Simulation summary

Calculations on CaPdSn4 in Cmmm with r2SCAN meta-GGA yield a real part of the dielectric function at 633 nm of -13 and an ε″(633 nm) of 21.

Calculations on Ba2MoF8 in C2/m with r²SCAN+U yield a μ0M of 0.12 T.

Calculations on monoclinic BaBi₂CoO₁₀P₂ in #14 with r²SCAN+U yield an electron DOS effective mass of 1.9 m_e, a Nc at room temperature of 6.7e+19 cm^-3, a gap to the next-higher conduction band in the same spin channel of 0.00 eV, an exchange splitting between the conduction band minima of the two spin channels of 0.01 eV, a mh of 16 m_e and a density of states effective mass of holes of 5.7 m_e.

With r2SCAN meta-GGA, we obtain for monoclinic Ag₃Mg₂O₁₂P₃ in #15 an Ag 4d electron count per atom (filled states) of 9.6, a DOS-weighted average of E − E_VBM over occupied Ag 4d states of -2.47 eV, a P 3p electron count per atom (filled states) of 1.0, a DOS-weighted average of E − E_VBM over occupied P 3p states of -5.80 eV, an O 2p electron count per atom (filled states) of 5.1 and a DOS-weighted average of E − E_VBM over occupied O 2p states of -3.60 eV.

Calculations on cubic intermetallic Ba₂Sr₆Ir in #225 with r2SCAN meta-GGA yield a μ0M of 0.012 T and a spin polarisation at the Fermi level of -11 %.

Calculations on triclinic Cs₂GeLi₂S₄ in #2 with r²SCAN+rVV10 yield a ΔEf of -1.29 eV per atom.

Calculations on Ca3Rh6Ge5 in Pmmn with r2SCAN meta-GGA yield an electronic DOS at the Fermi energy of 0.33 per eV per atom.

With r²SCAN+U, we obtain for cubic calcium manganese gallium oxide CaMn₃Ga₄O₁₂ in #204 a dNN(Mn–O) of 1.91 Å, a dNN(Ga–O) of 1.97 Å and a dNN(Ca–O) of 2.64 Å.